DFT results

Compound & Symmetry & System & Functional & Electron affinity [eV] \\
\hline
ordered SnTe₀.₅Se₀.₅ & - & 2D form & DFT (LDA) & 3.74 \\
lanthanum yttrium oxide LaYO₃ & No. 156 & (11-20) surface, 7.6-Å-thick slab & DFT (LDA) & 1.65 \\
rutile GeO2 & P42/mnm & (100) surface, 8.9 Å film & rSCAN & 6.15 \\
KNaH2 & - & (110) film, about 10 Å thick ({100} on the underlying cubic axes), with Tl for the outermost K & DFT-PBE & 1.71 \\